With DFT-PBEsol, we obtain for C1 Ta1 Zr1 [P2/m, #10] an electronic DOS in a window of about ±0.4 eV centered on the Fermi energy of 0.669 states/eV per atom and a mixing energy relative to Zr2C and Ta2C in the P-3m1 structure of 41.23 meV atom⁻¹.

Calculations on GaAl4N5 [I-4] with DFT-PBEsol yield a theoretical min. direct gap of 3.562 eV.

With LDA+U, we obtain for F6 Ni1 Sr2 [P-3m1, #164] (remark: doubtful) an average electron effective mass of 4.52 m₀.

Calculations on a Mo1 Si1 V1(10-10) slab [P-62m, #189] (17.2 Å film) with DFT-HSE06 yield a theoretical band gap of 0.00 eV.

Calculations on Mg3La2Zn3 [R3m] with DFT-PBEsol yield a volume of 22.2 Å³/atom.

Calculations on an Ag1 Ir3 Sc4(11-20) slab [R-3m, #166] (4.6 Å film) with DFT-PBEsol yield a work function Φ of 3.70 eV.

With PET-MAD-S 1.6 (machine-learned potential), we obtain for a neutral Ta-on-Ga antisite in TaRhCuGa [F-43m] (32-atom cell, from the pure elements) a formation enthalpy of 1.52 eV.

With DFT-PBEsol, we obtain for Cd4HgS2Te2Se [Cm] an enthalpy of formation of -0.42 eV atom⁻¹.

With r2SCAN+D3(BJ)-ATM+SOC, we obtain for a neutral monovacancy (VRu) (site 2 of 2) in ruthenium [R-3m, #166] (36-atom cell) an electronic DOS in a window of about ±0.4 eV centered on the Fermi energy of 0.897 states/eV per atom.

Calculations on Ag3 Cu1 Se8 Zn2 Zr2 [C2, #5] with PET-OMat-S (machine-learned potential) yield an enthalpy of formation of -0.63 eV atom⁻¹.

Calculations on As1 Ga2 Sb1 [Cmmm, #65] with WC (remark: doubtful: it includes the strain energy of another functional's geometry) yield a mixing energy relative to GaAs and GaSb in the P42/mnm structure of 14.38 meV atom⁻¹.

Calculations on Ag1 S4 Sr1 Ta1 [P21/m, #11] with GAM (remark: doubtful) yield an average electron effective mass of 1.94 m₀.

Calculations on MoAg3S4 [Fmm2] with SevenNet-0 (machine-learned potential) yield a volume of 23.6 Å³/atom.

Calculations on chlorine replacing sulfur (ClS) (5-fold site) in Cu1 Rb1 S3 U1 [Cmcm, #63] (1 in 18) with DFT-PBEsol yield a substitutional energy of 0.24 eV.

Calculations on F6 Li1 Rb1 Ru1 [P312, #149] with SevenNet-0 (machine-learned potential) yield an enthalpy of formation of -2.31 eV atom⁻¹.

Calculations on an Al2 As3 Ga3 Sb2(010) slab [Cm, #8] (8.3 Å film) with DFT-r2SCAN yield an E_vac − E_CBM of 4.00 eV.

With HSE12, we obtain for a Cr1 Ta12(10-11) slab [R-3m, #166] (13.8 Å film) (remark: doubtful: it includes the strain energy of another functional's geometry) a surface energy per unit area of 2.69 J m⁻².

With HSE06@PBE, we obtain for a nanosheet of Bi1 Ge2 Sb3 Te8 [Pm, #6] (1 layer) (remark: doubtful) a valence band maximum below the vacuum level of 5.30 eV.

Calculations on Zr substituting for Nb (7-fold site) in Nb3B4 [C2/m] (1 in 15) with DFT-PBEsol yield an electronic DOS in a window of about ±0.4 eV centered on the Fermi energy of 0.285 states/eV per atom.

Calculations on La7 O12 Y1 [Pm, #6] with DFT-r2SCAN yield an enthalpy of formation of -3.68 eV atom⁻¹.

Calculations on Au3 In3 Sn2 [Pmm2, #25] with DFT-HSE06 yield an electronic DOS in a window of about ±0.2 eV centered on the Fermi energy of 0.379 states/eV per atom.

With DFT-HSE06, we obtain for Al1 Ba4 H4 In3 Sn4 [P3m1, #156] an enthalpy of formation of -0.55 eV atom⁻¹.

With WC, we obtain for a nanosheet of hafnium disulfide [R-3m, #166] (4 layers) a theoretical min. direct gap of 1.870 eV.

With AM05, we obtain for a Ga1 La2 Ni1 Si2(100) slab [Imm2, #44] (6.2 Å film) (remark: doubtful: it includes the strain energy of another functional's geometry) a surface energy per unit area of 1.45 J m⁻².

With DFT-r2SCAN, we obtain for an Al3 Ti1 Zr2(10-10) slab [P63/mmc, #194] (9.3 Å film) a mean nearest-neighbour (NN) spacing of 2.786 angstrom, a separation of the film's two opposite outermost atomic planes of 8.155 angstrom and a minimum distance between any two atoms of 2.584 angstrom.

With r2SCAN+D3(BJ)-ATM, we obtain for Sr2Pd [I4/mcm] an enthalpy of formation of -0.40 eV atom⁻¹.

With DFT-HSE06, we obtain for an Al1 As1 Ga1 N1(110) slab [P2221, #17] (7.1 Å film) a theoretical band gap of 1.44 eV.

With DFT-PBEsol, we obtain for Ga1 Ni2 Sc1 [Fm-3m, #225] an electronic DOS in a window of about ±0.4 eV centered on the Fermi energy of 0.647 states/eV per atom.

Calculations on Mg substituting for In in Hf2Nb2In [I4/mmm] (1 in 5) with r2SCAN+rVV10+SOC (remark: doubtful: it includes the strain energy of another functional's geometry) yield a substitutional energy of 0.82 eV.

Calculations on Li4CaSc3 [Cmmm] with DFT-HSE06 yield a transverse acoustic velocity v_T in polycrystalline form of 2.838 km s⁻¹ and a Debye temperature from elastic wave velocities of 330.1 K.

Calculations on the (010) surface of ScIn2GaN4 [Cm] (6.4 Å film) with DFT-r2SCAN yield a mean nearest-neighbour (NN) spacing of 2.055 angstrom, a separation of the film's two opposite outermost atomic planes of 5.169 angstrom and a minimum distance between any two atoms of 1.886 angstrom.

Calculations on the (100) surface of MgPtIn [I4mm] (12.1 Å film) with DFT-PBEsol yield a surface energy per unit area of 1.28 J m⁻².